Task: estimate the PET-OMAD-S (machine-learned potential) result for the MgCd2ZnS4(11-20) surface in P3m1, trigonal (4.0 Å film).
Answer: γ_surf 0.37 J/m^2

Task: estimate the PET-OMAD-S+D3(BJ) (machine-learned potential) result for the Sc5InN6(100) surface in C2/m, monoclinic (13.7 Å film).
Answer: γ_surf 1.99 J/m^2

Task: estimate the PET-OMat-S (machine-learned potential) result for the antifluorite magnesium germanide(311) surface (13.4 Å film).
Answer: γ_surf 1.04 J/m^2

Task: estimate the PET-MAD-S 1.6 (machine-learned potential) result for the ZrVP(001) surface in Pnma, orthorhombic (11.7 Å film).
Answer: γ_surf 2.44 J/m^2

Task: estimate the GGA-PBE result for the CaFe2P2(101) surface in I4/mmm, tetragonal (7.1 Å film) (remark: doubtful).
Answer: γ_surf 1.70 J/m^2

Q: What does GGA-PBEsol give for the CdNiSe2(11-20) surface in R3m, rhombohedral (6.1 Å film) (remark: doubtful: it includes the strain energy of another functional's geometry)?
A: The γ_surf is 0.36 J/m^2.

Q: What does GGA-PBE give for the (001) surface of FeSiO3 in C2/c (9.9 Å film)?
A: The γ_surf is 1.26 J/m^2.

Task: estimate the GGA-PBEsol result for the Heusler TaRu2Al(110) surface in Fm-3m, cubic (4.3 Å film).
Answer: γ_surf 2.79 J/m^2

Q: What does PBE+D3 give for the GeSiCSn(11-20) surface in P3m1, trigonal (7.4 Å film) (remark: doubtful: it includes the strain energy of another functional's geometry)?
A: The γ_surf is 0.99 J/m^2.

Q: What does GGA-PBEsol give for the Sc3Al2N5(100) surface in C2/m, monoclinic (4.4 Å film)?
A: The γ_surf is 3.47 J/m^2.

Q: What does EAM (force field) give for the (001) surface of TiAl2 in I41/amd (6.0 Å film)?
A: The γ_surf is 1.08 J/m^2.

Q: What does GGA-PBEsol give for the ilmenite-type lithium niobate(0001) surface (18.9 Å film)?
A: The γ_surf is 0.28 J/m^2.

Q: What does GGA-PBEsol give for the Ta2NbGe3Si3(001) surface in C2, monoclinic (6.7 Å film)?
A: The γ_surf is 2.32 J/m^2.

Q: What does MACE-MPA-0 (machine-learned potential) give for the Ga3InN4(010) surface in Cm, monoclinic (6.6 Å film)?
A: The γ_surf is 1.36 J/m^2.

Q: What does GGA-PBEsol give for the Nb2CN(11-20) surface in P3m1, trigonal (4.9 Å film)?
A: The γ_surf is 1.58 J/m^2.

Task: estimate the MACE-MPA-0 (machine-learned potential) result for the CrFeB8(110) surface in P2/m, monoclinic (9.9 Å film).
Answer: γ_surf 2.06 J/m^2

Q: What does GGA-PBE give for the (101) surface of tetragonal WSi2 in I4/mmm (11.9 Å film) (remark: doubtful: it includes the strain energy of another functional's geometry)?
A: The γ_surf is 2.18 J/m^2.

Task: estimate the rev-vdW-DF2 result for the orthorhombic iridium monosilicide(100) surface (11.1 Å film) (remark: doubtful: it includes the strain energy of another functional's geometry).
Answer: γ_surf 2.91 J/m^2

Task: estimate the GGA-PBE result for the (001) surface of B20 CoGe in P213 (9.1 Å film) (remark: doubtful: it includes the strain energy of another functional's geometry).
Answer: γ_surf 1.31 J/m^2

Task: estimate the r2SCAN+D3(BJ) result for the β-silicon nitride(0001) surface (5.8 Å film) (remark: doubtful: it includes the strain energy of another functional's geometry).
Answer: γ_surf 3.09 J/m^2
Experimentally, Si3N4 (phase not stated) has a mean surface energy of 1.8 J/m² (clean powder).

Q: What does PET-OMat-S (machine-learned potential) give for the PtPd5Si3(010) surface in Amm2, orthorhombic (22.4 Å film)?
A: The γ_surf is 1.36 J/m^2.

Q: What does PET-OMat-S (machine-learned potential) give for the (001) surface of alpha-MoSi2 in I4/mmm (7.9 Å film)?
A: The γ_surf is 2.11 J/m^2.

Task: estimate the PET-OMat-S (machine-learned potential) result for the (11-20) surface of Cd2SSe in R-3m (7.9 Å film).
Answer: γ_surf 0.42 J/m^2

Q: What does GGA-PBE give for the HfZrN2(010) surface in C2/m, monoclinic (6.4 Å film)?
A: The γ_surf is 2.39 J/m^2.

Q: What does GGA-PBEsol give for the platinum dialuminide(100) surface in I4/mcm, tetragonal (9.1 Å film) (remark: doubtful: it includes the strain energy of another functional's geometry)?
A: The γ_surf is 1.55 J/m^2.

Q: What does GGA-PBE give for the (11-20) surface of ZnSnN2 in P-6m2 (7.3 Å film) (remark: doubtful: it includes the strain energy of another functional's geometry)?
A: The γ_surf is 0.84 J/m^2.

Task: estimate the DFT-LDA result for the α-quartz silica(0001) surface in P3221, trigonal (9.1 Å film) (remark: doubtful: it includes the strain energy of another functional's geometry).
Answer: γ_surf 2.64 J/m^2
As measured, SiO2 (quartz, P3121) has a mean surface energy of 0.78 J/m² (powder).

Q: What does GGA-PBE give for the NiAuSn2(11-20) surface in P-3m1, trigonal (4.2 Å film)?
A: The γ_surf is 0.69 J/m^2.

Task: estimate the GGA-PBE result for the perovskite lanthanum lutetium oxide(100) surface (8.8 Å film) (remark: doubtful: it includes the strain energy of another functional's geometry).
Answer: γ_surf 1.00 J/m^2

Task: estimate the r²SCAN result for the (110) surface of NbFeSb in F-43m (4.2 Å film).
Answer: γ_surf 1.98 J/m^2

Q: What does TPSS give for the GaAl2Sb3(010) surface in Imm2, orthorhombic (19.8 Å film) (remark: doubtful: it includes the strain energy of another functional's geometry)?
A: The γ_surf is 0.57 J/m^2.

Task: estimate the GGA-PBE result for the (10-10) surface of wurtzite ZnO in P63mc (5.7 Å film).
Answer: γ_surf 0.78 J/m^2